Computed values

r2SCAN+D3(BJ) predicts that an Ag_Ge center (site 2 of 2) in monoclinic HfGe3O8 in P2/m, monoclinic (1 in 12) has a net spin moment of the cell of 1 μB and a largest spin moment on one atom of 0.360 μB.
r2SCAN+rVV10 predicts that a P_i^0 center in rhombohedral GaAl6PAs6 in R3m, rhombohedral (42-atom cell) (remark: doubtful: the moment doesn't fit the electron count, so bands are partly filled on this k-mesh) has a calculated gap between filled and empty levels of 0.000 eV.
r2SCAN predicts that a H_N center (site 1 of 2) in hexagonal Ta3CN2 in P-6m2, hexagonal (1 in 16) has a substitution energy of 4.13 eV.
PBEsol predicts that the (100) surface of FeCoPt4Ni2 in I4/mmm (9.5 Å film) has a surface energy of 2.51 J/m².
PBEsol predicts that a (100)-oriented surface of tetragonal Pt8Al in I4/mmm, tetragonal (12.4 Å film) has a work function of 5.28 eV.
rVV10 gives a Sb_In^0 center (site 1 of 2) in triclinic BiIn2Sb3Te9 in P1, triclinic (30-atom cell, from the pure elements) a formation energy of 0.26 eV.
rVV10 gives V substituting for Pt (next to 6 Se) in PtSeTe in C2/m (1 in 12) a density of states within about 0.4 eV of the Fermi level of 0.398 states/eV per atom, a spin polarisation near the Fermi level of 19.18 %, a net spin moment of the cell of 1.951 μB and a largest spin moment on one atom of 1.810 μB.
HSE06 gives a (100)-oriented surface of tetragonal Ta8Pt in I4/mmm, tetragonal (19.2 Å film) a calculated band gap of 0.00 eV.